Computed values

Q: What does PBE+D3(BJ) give for W4S3Se5 (P3m1) (-2% biaxial strain in the (0001) plane)?
A: The (0001) out-of-plane strain is 0.741 %.

Q: What does GGA-PBEsol give for ordered Ge0.75Si0.25O2 (R-3) (-1.2% biaxial strain in the (0001) plane)?
A: The (0001) out-of-plane strain is 0.709 %.